Computed values

At the optPBE-vdW level, BrI in No. 63 (-3% (001) biaxial strain, out-of-plane dimension fixed) (remark: doubtful: it relaxed to a cell whose proportions differ from the given one's by over 8%) shows a hole mass (harmonic mean over directions) of 0.489 m_e, an energy relative to the unstrained cell of 5.342 meV/atom and a mean in-plane stress, positive in tension of -0.636 GPa.
According to SG4, AgCu2SbSe4 in No. 121 has a density of states within about 0.2 eV of the Fermi level of 0.191 states/eV per atom.
According to DFT (PBEsol), PtPdHgIn in Pmmm (at 16 GPa) has a density of states within about 0.2 eV of the Fermi level of 0.417 states/eV per atom and a mean Fermi velocity of 6.748 10⁵ m/s.
At the DFT (PBEsol) level, Sn2Zn3Se2Te3 in No. 12 shows a volume of 23.9 Å³/atom.
According to hybrid DFT (HSE06), lithium azide in No. 166 has a theoretical smallest direct gap of 5.473 eV.
At the hybrid DFT (HSE06) level, ordered Hf0.5Zr0.5O2 in No. 65 (sheared by +2.25% between the [100] and [001] axes) (remark: doubtful) shows a mean electron effective mass of 0.83 m_e.
According to rev-vdW-DF2, beta-V2O5 in P21/m (+3% uniaxial strain along [010], other dimensions held) has a hole mass (harmonic mean over directions) of 2.497 m_e, an energy relative to the unstrained cell of 7.510 meV/atom and a uniaxial stress, positive in tension of 7.308 GPa.
At the hybrid DFT (HSE06) level, ditantalum silicide in No. 140 shows a density of states within about 0.2 eV of the Fermi level of 0.384 states/eV per atom.
At the hybrid DFT (HSE06) level, Ag2CdSiSe2Te2 in No. 7 shows a formation energy of -0.37 eV/atom.
According to DFT (PBEsol), Sc6Ga2N in No. 225 has a lowest optical phonon at the zone centre (negative if imaginary) of 84.72 cm⁻¹.
According to PET-MAD-S 1.6 (machine-learned potential), In2GaP2As in Cm (remark: without LO-TO splitting) has a highest zone-center phonon frequency of 345 cm-1.
According to hybrid DFT (HSE06), Ba3FeNb2O9 in No. 164 (remark: doubtful) has a theoretical band gap of 1.22 eV.
According to DFT (r2SCAN), ScCr2Ge2 in I4/mmm (-1.5% biaxial strain in the (001) plane) has a theoretical band gap of 0.00 eV.
At the DFT-LDA level, a sheet of Sn2SeTe (+2% biaxial strain in its plane) shows a hole mass (harmonic mean over directions) of 0.323 m_e.
According to DFT (PBEsol), EuPt in No. 194 has an elastic constant C12 of 59.38 GPa, an elastic constant C13 of 61.43 GPa, an elastic constant C33 of 166.9 GPa, an elastic constant C44 of 32.12 GPa, a largest spin moment on one atom of 6.695 μB and a Poisson's ratio (Hill average) of 0.337.
According to r²SCAN+D3(BJ), AgS2TaO7 in No. 63 has a volume of 13.5 Å³/atom.
At the LDA (VWN) level, NdSF in No. 129 shows a net magnetic moment of 1.00 μB/atom.
According to PET-OMAD-S (machine-learned potential), LaYSbBi in No. 160 (remark: without LO-TO splitting) has a highest zone-center phonon frequency of 146 cm-1.
At the DFT (r2SCAN) level, PdCu3Au in No. 8 (at a pressure of 8 GPa) shows a density of states within about 0.2 eV of the Fermi level of 0.298 states/eV per atom.
At the DFT (r2SCAN) level, Ta5Nb4 in No. 139 (uniaxial strain ε = -1.5% along [001]) shows a volume of 18.0 Å³/atom.
According to r²SCAN+D3(BJ)-ATM, MgSO in No. 44 has a volume of 14.4 Å³/atom.
At the HSE06+D3(BJ) level, C12H12N2Te2 in No. 2 (at a pressure of 6 GPa) shows a theoretical smallest direct gap of 1.796 eV and a hole mass (harmonic mean over directions) of 0.766 m_e.
At the r²SCAN+D3(BJ) level, ReW3Se7Te in No. 156 shows a density of 9.386 g/cm³, a mean distance to the nearest neighbour of 2.540 Å, a lattice constant a of 3.305 Å, a lattice constant c of 26.52 Å and a mean distance from the Re site to its 6 nearest neighbours of 2.614 Å.
At the SevenNet-0 (machine-learned potential) level, Cu2ZnPbSe4 in No. 121 shows a volume of 24.8 Å³/atom.
According to BEEF-vdW, LiSc2BiO6 in No. 146 ((0001) biaxial strain, ε = -0.75%) has a volume of 12.3 Å³/atom.
At the MACE-MPA-0 (machine-learned potential) level, IrBiTe in Pmn21 (remark: without LO-TO splitting) shows a highest zone-center phonon frequency of 172 cm-1.
According to DFT (PBEsol), MoRu8 in No. 139 has a formation energy of 0.09 eV/atom.
At the DFT (PBEsol) level, GeSi13 in No. 8 (uniaxial strain ε = +1.6% along [010]) shows a mean electron effective mass of 0.27 m_e.
According to rev-vdW-DF2, BaBiF6 in C2/m (remark: doubtful: it relaxed to a cell whose proportions differ from the given one's by over 8%) has a density of states within about 0.2 eV of the Fermi level of 0.448 states/eV per atom.
When unstrained Fe0.7Ni0.3 (alloy, fcc, Fm-3m) is measured, the saturation moment per atom is 1.16 μB (powder, 5 K, 5 μm single-crystal particles, magnetization curve extrapolation). At the DFT-LDA level, Fe7Ni3 in C2/m (+2% uniaxial strain along [001]) shows a net magnetic moment of 1.59 μB/atom.
At the DFT (r2SCAN) level, K3AsP2 in No. 15 (remark: doubtful) shows a hole mass (harmonic mean over directions) of 2.456 m_e.
According to MACE-MPA-0 (machine-learned potential), MoFeIr2 in No. 123 (uniaxial strain ε = +1.2% along [001]) has a volume of 14.0 Å³/atom.